First-principles data

[vdW-DF-C09] Ga1 Ir1 La1 Y1, film with its surfaces parallel to the (010) planes, thickness: approx. 10 Å, indexing: ordered cell: density of states within about 0.2 eV of the Fermi level = 0.801 states/eV per atom
[WC] (11-20)-oriented Mg1 Sr2 Zn1 surface [R3m], film thickness 7.1 Å: density of states within about 0.2 eV of the Fermi level = 0.853 states/eV per atom